Computed values

Ba3SmV2O8 [Amm2]
functional: PBE+U
E$_{form}$: -3.04 eV atom⁻¹

YLuSi$_{2}$O$_{7}$ [C2/m, #12]
functional: r2SCAN meta-GGA
E$_{form}$: -3.54 eV atom⁻¹

ZrSi$_{2}$CGe$_{2}$ [Imm2, #44]
functional: r2SCAN meta-GGA
E$_{form}$: 0.04 eV atom⁻¹

Cr3TlTe3 [P63/m]
functional: DFT (PBEsol)
E$_{form}$: -0.19 eV atom⁻¹

intermetallic Mg$_{2}$AuAg [Fm-3m, #225]
functional: DFT (PBE)
E$_{form}$: -0.40 eV atom⁻¹

Ba$_{3}$Ti$_{2}$O$_{7}$ (barium titanium oxide) [Fmm2, #42]
functional: r2SCAN meta-GGA
E$_{form}$: -3.37 eV atom⁻¹

Pb$_{2}$TiMnO$_{6}$ (lead titanium manganese oxide) [P4/mmm, #123]
functional: DFT (PBEsol)
E$_{form}$: -1.94 eV atom⁻¹

Ni$_{3}$VAsO$_{8}$ [C2/m, #12]
functional: PBE+U
E$_{form}$: -1.71 eV atom⁻¹

In$_{2}$GeSiO$_{7}$ [Cm, #8]
functional: DFT (PBE)
remark: doubtful: it includes the strain energy of another functional's geometry
E$_{form}$: -1.88 eV atom⁻¹

Sc$_{5}$Ga$_{2}$N$_{7}$ (scandium gallium nitride) [R-3m, #166]
functional: DFT (PBE)
E$_{form}$: -1.35 eV atom⁻¹

Sc$_{2}$InGaN$_{4}$ (scandium indium gallium nitride) [P3m1, #156], ordered P3m1 structure with 30% unlike-atom pairs
functional: PET-OMat-S (machine-learned potential)
E$_{form}$: -0.93 eV atom⁻¹

In2GaAl3P3As3 [Cm]
functional: r2SCAN meta-GGA
E$_{form}$: -0.54 eV atom⁻¹

Pb2SnCd2Te5 [R3m]
functional: PW91
E$_{form}$: -0.34 eV atom⁻¹

HfZrNi$_{2}$Si$_{4}$ (hafnium zirconium nickel silicide) [Pm, #6]
functional: DFT (PBEsol)
E$_{form}$: -0.70 eV atom⁻¹

SnSi3O8 [P2/m]
functional: DFT (PBE)
E$_{form}$: -2.26 eV atom⁻¹

Mg$_{3}$V$_{2}$O$_{8}$ (magnesium orthovanadate) [Cmce, #64]
functional: PBE+U
E$_{form}$: -2.77 eV atom⁻¹